First-principles data

## low-density a-InGaZnO4 model with ρ = 5.53 g·cm⁻³, Zn atom (bonded to 3 O and 1 H; to 4 O without the defect; 1.77 Å from the defect) at an O vacancy holding one H (charge +1; as H on metal; the missing O was bonded to 1 In, 1 Ga and 2 Zn; nearest metals Ga at 1.9 Å, Zn at 2.0 Å, In at 2.3 Å, Zn at 2.6 Å and Ga at 3.5 Å)
DFT-r2SCAN results
remark: such values missed their lab check; a learned potential made the glass
quadrupole coupling C_Q of ⁶⁷Zn: 19.9 MHz
field-gradient asymmetry η: 0.53